Computed values

1. LaBiOSe2 (space group P4/nmm): optB86b-vdW net magnetic moment μ 0.00 μ_B/atom
2. Hf3Te (space group I-4): r2SCAN+rVV10 lowest E_f (antisite pair) 2.17 eV